First-principles data

Within RPBE on rescaled r²SCAN geometries, an unsupported 0.57-nm-thick nanosheet with (001) faces, made of TaP (space group I4<sub>1</sub>md) (4 atomic layers, unlike faces with the top one Ta-terminated, with 9 F atoms/nm² adsorbed in an ordered layer on the top face) (remark: not checked against measurements) is found to have a fluorine adsorption energy ΔE<sub>ads</sub> per adatom (referenced to ½ F<sub>2</sub>, negative if favorable, without zero-point correction) of -4.65 eV.
Within RPBE on rescaled r²SCAN geometries, an unsupported 0.68-nm-thick nanosheet with (112) faces, made of NbAs (space group I4<sub>1</sub>md) (6 atomic layers, unlike faces with the top one Nb-terminated, with 3.2 F atoms/nm² adsorbed in an ordered layer on the top face) (remark: not checked against measurements) is found to have a fluorine adsorption energy ΔE<sub>ads</sub> per adatom (referenced to ½ F<sub>2</sub>, negative if favorable, without zero-point correction) of -4.37 eV.
Within RPBE on rescaled r²SCAN geometries, an unsupported 1.12-nm-thick nanosheet with (110) faces, made of W (space group Im-3m) (5 atomic layers, with 7 F atoms/nm² adsorbed in an ordered layer on the top face) (remark: not checked against measurements) is found to have a fluorine adsorption energy ΔE<sub>ads</sub> per adatom (referenced to ½ F<sub>2</sub>, negative if favorable, without zero-point correction) of -3.64 eV.